{"formula": "the reaction Ir(acac)2* + H* → Ir(acac)* + Hacac* on Ir(100)", "case": "Hacac: acetylacetone (enol), acac: acetylacetonate", "xc": "RPBE//rev-vdW-DF2", "remark": "this method puts whole depositions too far uphill", "ΔE_rxn (species adsorbed separately) [eV]": -0.18}